Calculated properties

monoclinic zirconium(IV) oxide (space group No. 14), mercury at the zirconium position (Hg_Zr), μ_tot(q = -3) = 1 μB, μ_tot(q = -4) = 0 μB; DD-r²SCAN (remark: one charge is never the lowest (negative U); it has rearranged away from the named sites); (-3/-4) charge transition level above the VBM: 4.13 eV; (-3/-4) charge transition level below the CBM: 1.88 eV
alpha-Si3N4 (space group P31c), interstitial Al; HSE06 hybrid DFT (remark: a lower state may be missing; the guest may have taken a host atom's site; the host's gap may be too narrow; this method missed its lab check); (+2/+1) charge transition level above the VBM: 2.30 eV; (+2/+1) charge transition level below the CBM: 3.83 eV; (+1/0) charge transition level above the VBM: 3.36 eV; (+1/0) charge transition level below the CBM: 2.77 eV; (0/-1) charge transition level above the VBM: 3.96 eV; (0/-1) charge transition level below the CBM: 2.17 eV
Si2ON2 (space group Cmc21), interstitial As; DD-RSH-CAM (remark: a lower state may be missing; the host's gap may be too wide; this method missed its lab check); (0/-1) charge transition level above the VBM: 5.11 eV; (0/-1) charge transition level below the CBM: 2.99 eV; (-1/-3) charge transition level above the VBM: 5.82 eV; (-1/-3) charge transition level below the CBM: 2.29 eV
an adatom of F on free-standing monolayer SnS (puckered); r²SCAN+rVV10 (remark: such values missed their lab check); (+1/-1) charge transition level above the VBM: 0.67 eV; (+1/-1) charge transition level below the CBM: 1.20 eV; defect level ε(+1/-1) with respect to the vacuum level: -4.29 eV
Ta₃N₅ (tritantalum pentanitride) (space group No. 63), tin at the tantalum position (Sn_Ta), occupying 8f with 6 N neighbours at an average 2.09 Å; DD-RSH-CAM (remark: this method missed its lab check); (+3/-1) charge transition level above the VBM: 0.73 eV; (+3/-1) charge transition level below the CBM: 1.57 eV
Co on Mo's site in free-standing monolayer 2H-MoTe2; dielectric-dependent range-separated hybrid r²SCAN (remark: such values missed their lab check); (0/-1) charge transition level above the VBM: 1.23 eV; (0/-1) charge transition level below the CBM: 0.67 eV; defect level ε(0/-1) with respect to the vacuum level: -4.17 eV
monoclinic hafnium(IV) oxide (space group No. 14), tin at the hafnium position (Sn_Hf), μ_tot(q = +1) = 1 μB, μ_tot(q = 0) = 0 μB; HSE06 hybrid DFT (remark: the host itself traps this carrier about as well); (+1/0) charge transition level above the VBM: 0.18 eV; (+1/0) charge transition level below the CBM: 5.54 eV
GeAsSe (space group No. 52), bromine at the selenium position (Br_Se); G0W0@r²SCAN + r²SCAN+rVV10 relaxation energies (remark: not converged with the cell's size; not checked against measurements); (+1/-1) charge transition level above the VBM: 1.66 eV
HfZrO₄ (hafnium zirconate) (space group No. 7), chromium at the hafnium position (Cr_Hf), ordered phase of the alloy, minimum-energy defect configuration at each q; HSE06 hybrid DFT (remark: not checked against measurements); (-1/-2) charge transition level above the VBM: 4.22 eV; dε(-1/-2)/dP, referenced to the VBM: 25 meV/GPa; ∂(E_CBM − ε(-1/-2))/∂P: -15 meV/GPa
isolated Se adatom on an unsupported GaSe monolayer; dielectric-dependent range-separated hybrid r²SCAN (remark: the same atoms are lower as another defect; such values missed their lab check); (+1/0) charge transition level above the VBM: 0.66 eV; (+1/0) charge transition level below the CBM: 3.08 eV; defect level ε(+1/0) with respect to the vacuum level: -6.13 eV; (0/-1) charge transition level above the VBM: 3.18 eV; (0/-1) charge transition level below the CBM: 0.56 eV; defect level ε(0/-1) with respect to the vacuum level: -3.61 eV
O at an interstitial site in a-InGaZnO₄, peroxide-type site, coordination in charge state 0: O_a (Zn 1.95 Å, Zn 2.06 Å), O_b (Ga 1.90 Å, In 2.32 Å); HSE06 hybrid DFT (remark: a learned potential made the glass; not checked against measurements, and a related check on crystals missed; one site in one model); (0/-2) charge transition level above the VBM: 1.75 eV
Sn at the Ge site of monolayer GeSe in its puckered, phosphorene-type phase (free-standing); dielectric-dependent range-separated hybrid r²SCAN (remark: the defect holds the carrier little better than the perfect sheet does; an unsure charge correction; such values missed their lab check); (0/-2) charge transition level above the VBM: 2.62 eV; (0/-2) charge transition level below the CBM: 0.03 eV; defect level ε(0/-2) with respect to the vacuum level: -2.89 eV